C5H6N4 in P-1
functional: r²SCAN+rVV10
ΔE_f: -0.04 eV per atom

intermetallic Y3Mg3RhZn2 in P-62m
functional: DFT (r2SCAN)
ΔE_f: -0.39 eV per atom

intermetallic Pd2Pt6Cu in P-6m2
functional: DFT (r2SCAN)
ΔE_f: -0.02 eV per atom

potassium protactinium niobium oxide (K4PaNb3O12) in Im-3m
functional: DFT (r2SCAN)
ΔE_f: -2.89 eV per atom

bismuth rhodium oxide (BiRhO3) in R3c
functional: DFT (r2SCAN)
ΔE_f: -1.06 eV per atom

intermetallic CaRh4In8 in I4/mmm
functional: DFT (r2SCAN)
ΔE_f: -0.45 eV per atom

intermetallic SrAgIn3 in I4mm
functional: DFT (r2SCAN)
ΔE_f: -0.42 eV per atom

intermetallic Ba2Ag2Zn15 in R-3m
functional: DFT (r2SCAN)
ΔE_f: -0.15 eV per atom

C8H5ClN2O in P21/c
functional: r²SCAN+rVV10
ΔE_f: -0.14 eV per atom

intermetallic Ru3PtAl4 in Pmmm
functional: DFT (r2SCAN)
ΔE_f: -0.88 eV per atom

intermetallic ThPt in Cmcm
functional: DFT (r2SCAN)
ΔE_f: -1.31 eV per atom

rubidium mercury cadmium selenide (Rb2Hg2CdSe4) in C2/m
functional: r²SCAN+rVV10
ΔE_f: -0.77 eV per atom

intermetallic VWMn2 in P4/mmm
functional: DFT (r2SCAN)
ΔE_f: 0.04 eV per atom

intermetallic Ni2Pt5Cu2 in C2/m
functional: DFT (r2SCAN)
ΔE_f: -0.09 eV per atom

Ca1 Cr1 Ni1 O9 P2 in Pnma
functional: r²SCAN+U
ΔE_f: -2.49 eV per atom

intermetallic Ti8PtAu3 in P4/mmm
functional: DFT (r2SCAN)
ΔE_f: -0.46 eV per atom

intermetallic VPdGa2 in P4/mmm
functional: DFT (r2SCAN)
ΔE_f: -0.41 eV per atom

O6 Te1 Zn3 in P21/c
functional: DFT (r2SCAN)
ΔE_f: -1.42 eV per atom

CsNa2TeCl in Cmcm
functional: r²SCAN+rVV10
ΔE_f: -1.59 eV per atom

zirconium niobium indium carbide (Zr2Nb4In3C3) in C2/c
functional: DFT (r2SCAN)
ΔE_f: -0.64 eV per atom

intermetallic ScZr2Co2 in P4/mbm
functional: DFT (r2SCAN)
ΔE_f: -0.15 eV per atom

lithium manganese tantalum oxide (Li4MnTaO6) in C2
functional: r²SCAN+U
ΔE_f: -2.55 eV per atom

intermetallic Ti3Cu2Ga in P4/mmm
functional: DFT (r2SCAN)
ΔE_f: -0.23 eV per atom

C13H13F3O3S in Cc
functional: r²SCAN+rVV10
ΔE_f: -0.39 eV per atom